When tetragonal PtRh₂ (I4/mmm) is calculated with GGA-PBEsol, the mean atomic volume is 14.0 Å^3/atom.
When monoclinic Tl₂HSeBr (P2₁/m) ((001) plane strained biaxially by -1.2%) is calculated with M05-2X, the calculated band gap Eg is 4.45 eV.